Task: estimate the transition-state theory on rev-vdW-DF2//r2SCAN+rVV10 (no better than guessing on published processes) result for the initial uptake of HfCl4 after the inhibitor 2,2,6,6-tetramethyl-3,5-heptanedione (enol) (100 Pa; a full layer wherever it stays) on bare Cu(111) surface relative to amorphous HfO2 with 6.7 OH nm⁻² (partial pressure of the precursor: 10 Pa) (remark: this method missed its lab check on sticking probabilities; first steps on ideal surfaces, not a film's selectivity; one patch of a glass that a learned potential made; the limits are for a further step that takes 1 s or no time; this approach missed its lab check on selectivity; uptake on Cu(111) may be too high).
Answer: lower limit of log10 of the uptake rate on Cu(111) over that on HfO2 (150 °C) -0.7 and upper limit of log10 of the uptake rate on Cu(111) over that on HfO2 (150 °C) 11.0